Calculated properties

* orthorhombic TaNb11 (#71), biaxially strained by +0.5% in the (010) plane: DFT (r2SCAN) average DOS within approximately ±0.4 eV of the Fermi level 1.391 states/eV per atom, strain energy 0.331 meV per atom, average in-plane stress (tensile positive) 0.681 GPa
* monoclinic Zn2MoO4 (#15): MACE-MPA-0 (machine-learned potential) bulk modulus B 58 GPa
* trigonal ordered Ba0.5Sr0.5AgSb (#164): HSEsol calculated E_gap 0.44 eV
* GaSb (Fm-3m): HSEsol+SOC calculated E_gap 0.00 eV [experiment: GaSb (F-43m): band gap = 0.73 eV (298 K)]